With DFT-r2SCAN, we obtain for the Al$_\text{Si}$ defect in β-trisilicon tetranitride (spin state with total moment 1 μB for defect charge 0 and 0 μB for defect charge -1) (remark: this method missed its lab check) a trap level E$_{t}$ − E$_{v}$ (0/-1) of 0.18 eV and a trap depth E$_{c}$ − E$_{t}$ (0/-1) of 4.81 eV.

Calculations on a vacancy of Hf in monoclinic HfO2 in P21/c (net spin 1 μB at charge -1 and 0 μB at charge -2, in a metastable form at charge -2) with DFT-r2SCAN (remark: one charge is never the lowest (negative U); this method missed its lab check) yield a trap level E$_{t}$ − E$_{v}$ (-1/-2) of 1.58 eV and a trap depth E$_{c}$ − E$_{t}$ (-1/-2) of 3.01 eV.

With DFT-HSE06, we obtain for Ni on Si's site in diamond cubic Si in Fd-3m (net spin 1 μB at charge +1 and 0 μB at charge 0) (remark: the spin is unsure) a trap level E$_{t}$ − E$_{v}$ (+1/0) of 0.12 eV and a trap depth E$_{c}$ − E$_{t}$ (+1/0) of 1.02 eV. Experimentally, Si (Fd-3m) has a defect level above the valence band of 0.17 eV (single crystal, for Ni, donor, substitutional, DLTS) and a defect level above the valence band of 0.16 eV (for Ni, substitutional, donor (+/0), activation enthalpy, DLTS).

Calculations on a vacancy of S in free-standing monolayer GaS with r2SCAN+rVV10 with spin–orbit coupling (remark: such values missed their lab check) yield a trap level E$_{t}$ − E$_{v}$ (0/-1) of 2.29 eV, a trap depth E$_{c}$ − E$_{t}$ (0/-1) of 0.52 eV, an ε(0/-1) − E$_{vac}$ of -4.21 eV, a trap level E$_{t}$ − E$_{v}$ (-1/-2) of 3.10 eV, a trap depth E$_{c}$ − E$_{t}$ (-1/-2) of -0.30 eV and an ε(-1/-2) − E$_{vac}$ of -3.39 eV.

With r2SCAN with HSE06 band edges, we obtain for the Ir$_\text{C}$ defect in diamond (carbon) (remark: spin-orbit coupling matters here, and is left out; less sure for a partly filled d or f shell; the host's gap may be too narrow) a trap level E$_{t}$ − E$_{v}$ (+1/0) of 3.29 eV, a trap depth E$_{c}$ − E$_{t}$ (+1/0) of 2.01 eV, a trap level E$_{t}$ − E$_{v}$ (0/-1) of 4.39 eV and a trap depth E$_{c}$ − E$_{t}$ (0/-1) of 0.91 eV.

Calculations on S-site P in free-standing 2H-MoS$_{2}$ single layer with dielectric-dependent range-separated hybrid r2SCAN (remark: such values missed their lab check) yield a trap level E$_{t}$ − E$_{v}$ (+1/0) of -0.06 eV, a trap depth E$_{c}$ − E$_{t}$ (+1/0) of 2.81 eV, an ε(+1/0) − E$_{vac}$ of -6.71 eV, a trap level E$_{t}$ − E$_{v}$ (0/-1) of 1.04 eV, a trap depth E$_{c}$ − E$_{t}$ (0/-1) of 1.71 eV and an ε(0/-1) − E$_{vac}$ of -5.61 eV.

With DD-RSH-CAM, we obtain for the Rh$_\text{Zn}$ defect in zinc monoxide (remark: less sure for a partly filled d or f shell; the host's gap may be too wide) a trap level E$_{t}$ − E$_{v}$ (+3/+2) of 0.64 eV and a trap depth E$_{c}$ − E$_{t}$ (+3/+2) of 3.30 eV.

Calculations on Fe_Pt defect in a free-standing 1T-PtSe$_{2}$ monolayer with r2SCAN+rVV10 (remark: such values missed their lab check) yield a trap level E$_{t}$ − E$_{v}$ (+1/0) of -0.10 eV, a trap depth E$_{c}$ − E$_{t}$ (+1/0) of 1.67 eV, an ε(+1/0) − E$_{vac}$ of -6.05 eV, a trap level E$_{t}$ − E$_{v}$ (0/-1) of 1.26 eV, a trap depth E$_{c}$ − E$_{t}$ (0/-1) of 0.32 eV and an ε(0/-1) − E$_{vac}$ of -4.69 eV.

Calculations on interstitial Zn in Dy2O3 in Ia-3 with DD-RSH-CAM (remark: a lower state may be missing; the host's gap may be too wide; this method missed its lab check; 4f levels left out) yield a trap level E$_{t}$ − E$_{v}$ (+2/0) of 5.39 eV, a trap depth E$_{c}$ − E$_{t}$ (+2/0) of 1.35 eV, a trap level E$_{t}$ − E$_{v}$ (0/-1) of 5.80 eV, a trap depth E$_{c}$ − E$_{t}$ (0/-1) of 0.94 eV, a trap level E$_{t}$ − E$_{v}$ (-1/-2) of 6.29 eV and a trap depth E$_{c}$ − E$_{t}$ (-1/-2) of 0.45 eV.

Calculations on the Cr$_\text{Ga}$ defect in gallium mononitride (most favourable atomic arrangement for each defect charge) with DFT-r2SCAN (remark: not checked against measurements) yield a trap level E$_{t}$ − E$_{v}$ (+1/0) of 1.84 eV, a pressure coefficient of the (+1/0) charge transition level with respect to the valence band edge of 9 meV/GPa and a rate of change with pressure of E$_{C}$ − E$_{T}$ for the (+1/0) level of 26 meV/GPa.

With G0W0@r2SCAN + r2SCAN+rVV10 relaxation energies, we obtain for the B$_\text{i}$ defect in 2H-molybdenum(IV) telluride in P6$_{3}$/mmc, #194 (remark: a lower state may be missing; a charge may not be stable; not converged with the cell's size; not checked against measurements) a trap level E$_{t}$ − E$_{v}$ (+1/0) of 0.60 eV and a trap level E$_{t}$ − E$_{v}$ (0/-1) of 0.74 eV.

Calculations on the Si$_\text{Ta}$ defect in tritantalum pentanitride in Cmcm, #63 (8f position, CN = 6 (N), average neighbour distance 2.09 Å) with DFT-HSE06 (remark: not checked against measurements) yield a trap level E$_{t}$ − E$_{v}$ (+3/-1) of 1.13 eV and a trap depth E$_{c}$ − E$_{t}$ (+3/-1) of 1.14 eV.

With DD-r2SCAN, we obtain for the Mo$_\text{Zr}$ defect in monoclinic zirconium(IV) oxide (spin state with total moment 1 μB for defect charge +1 and 2 μB for defect charge 0) a trap level E$_{t}$ − E$_{v}$ (+1/0) of 2.90 eV and a trap depth E$_{c}$ − E$_{t}$ (+1/0) of 3.11 eV.

Calculations on N_O in amorphous In-Ga-Zn-O (In:Ga:Zn = 2:3:1) (O site, first shell in the undefected cell: 2 Ga at 1.87, 2.04 Å + 2 In at 2.26, 2.41 Å) with DFT-r2SCAN (remark: a learned potential made the glass; not checked against measurements, and a related check on crystals missed; one site in one model; may include the glass's own relaxation) yield a trap level E$_{t}$ − E$_{v}$ (+1/-1) of 0.50 eV.

Calculations on the Cl$_\text{Se}$ defect in 2H-molybdenum(IV) selenide with DD-RSH-CAM (remark: not converged with the cell's size; this method missed its lab check) yield a trap level E$_{t}$ − E$_{v}$ (+1/0) of 0.89 eV and a trap depth E$_{c}$ − E$_{t}$ (+1/0) of 0.49 eV.

With dielectric-dependent range-separated hybrid r2SCAN, we obtain for CH on S's site in free-standing monolayer 2H-WS2 (remark: such values missed their lab check) a trap level E$_{t}$ − E$_{v}$ (0/-1) of 0.91 eV, a trap depth E$_{c}$ − E$_{t}$ (0/-1) of 2.02 eV and an ε(0/-1) − E$_{vac}$ of -5.52 eV.

With rev-vdW-DF2, we obtain for N2 on Se's site in free-standing monolayer 2H-WSe2 (remark: the same atoms are lower as another defect; such values missed their lab check) a trap level E$_{t}$ − E$_{v}$ (+1/0) of 0.13 eV, a trap depth E$_{c}$ − E$_{t}$ (+1/0) of 1.47 eV, an ε(+1/0) − E$_{vac}$ of -5.19 eV, a trap level E$_{t}$ − E$_{v}$ (0/-1) of 1.57 eV, a trap depth E$_{c}$ − E$_{t}$ (0/-1) of 0.03 eV and an ε(0/-1) − E$_{vac}$ of -3.75 eV.

With DFT-HSE06, we obtain for the Co$_\text{C}$ defect in 4H-carborundum (at the 2a Wyckoff position with 4 Si nearest neighbours, average distance 1.89 Å) (remark: less sure for a partly filled d or f shell; the host's gap may be too narrow; this method missed its lab check) a trap level E$_{t}$ − E$_{v}$ (+2/+1) of 0.75 eV and a trap depth E$_{c}$ − E$_{t}$ (+2/+1) of 2.39 eV.

With dielectric-dependent range-separated hybrid r2SCAN, we obtain for H_Se defect in a free-standing InSe monolayer (remark: such values missed their lab check) a trap level E$_{t}$ − E$_{v}$ (+1/0) of 1.78 eV, a trap depth E$_{c}$ − E$_{t}$ (+1/0) of 1.40 eV, an ε(+1/0) − E$_{vac}$ of -5.17 eV, a trap level E$_{t}$ − E$_{v}$ (0/-1) of 2.10 eV, a trap depth E$_{c}$ − E$_{t}$ (0/-1) of 1.07 eV and an ε(0/-1) − E$_{vac}$ of -4.84 eV.

Calculations on the O$_\text{Ge}$ defect in germanium (most favourable atomic arrangement for each defect charge) with DFT-HSE06 yield a trap level E$_{t}$ − E$_{v}$ (0/-1) of 0.32 eV, a pressure coefficient of the (0/-1) charge transition level with respect to the valence band edge of 20 meV/GPa and a rate of change with pressure of E$_{C}$ − E$_{T}$ for the (0/-1) level of 31 meV/GPa. Experimentally, Ge (Fd-3m) has a defect level above the valence band of 0.3 eV (for O, acceptor (0/-), substitutional).

Calculations on the Mg$_\text{Ba}$ defect in tetragonal barium metatitanate in P4mm, #99 with r2SCAN with HSE06 band edges (remark: the perfect host is probably unstable at 0 K; the carriers may be the host's own; a charge may not be stable; the host's gap is unsure; the carriers probably lie mostly on the host's atoms) yield a trap level E$_{t}$ − E$_{v}$ (+2/0) of 0.56 eV and a trap depth E$_{c}$ − E$_{t}$ (+2/0) of 2.74 eV.

With r2SCAN+rVV10, we obtain for an adatom of Cr on free-standing monolayer h-BN (remark: the electrons may not be bound; such values missed their lab check) a trap level E$_{t}$ − E$_{v}$ (0/-1) of 5.26 eV and an ε(0/-1) − E$_{vac}$ of -0.78 eV.

Calculations on an added Ru atom in a-AlN (most stable site in each amorphous cell, cell-averaged) with r2SCAN+rVV10 on r2SCAN geometries (remark: not checked against measurements; a learned potential made the glass; charge or spin leaves the guest in some cells; inside a band) yield a trap level E$_{t}$ − E$_{v}$ (+4/+3) of -0.42 eV and a trap level E$_{t}$ − E$_{v}$ (+3/+2) of -0.06 eV.

Calculations on the Ge$_\text{B}$ defect in cubic boron monoarsenide in F$\bar{4}$3m, #216 with HSE06 + a hydrogenic model with r2SCAN's band mass (remark: this method missed its lab check) yield a trap level E$_{t}$ − E$_{v}$ (+1/0) of 1.78 eV and a trap depth E$_{c}$ − E$_{t}$ (+1/0) of 0.05 eV.